{"formula": "C7H5Cl2FN2O3", "sg": "P-1", "xc": "r2SCAN+rVV10", "nearest-neighbour H–N distance [Å]": 1.01, "nearest-neighbour H–O distance [Å]": 1.01, "nearest-neighbour C–H distance [Å]": 1.09, "nearest-neighbour C–O distance [Å]": 1.23, "nearest-neighbour C–N distance [Å]": 1.31, "nearest-neighbour C–F distance [Å]": 1.34}
{"formula": "TiCu2", "sg": "P6/mmm", "xc": "DFT-r2SCAN", "Cu–Cu nearest-neighbor distance [Å]": 2.44, "Ti–Ti nearest-neighbor distance [Å]": 2.53}
{"formula": "Rb2U3O8(IO3)4", "sg": "P-1", "xc": "DFT-r2SCAN", "nearest-neighbour I–O distance [Å]": 1.79, "nearest-neighbour U–O distance [Å]": 1.80, "nearest-neighbour Rb–O distance [Å]": 2.83}
{"formula": "Ti5Co6Zn", "sg": "Immm", "xc": "DFT-r2SCAN", "nearest-neighbour Ti–Co distance [Å]": 2.52, "nearest-neighbour Co–Zn distance [Å]": 2.60}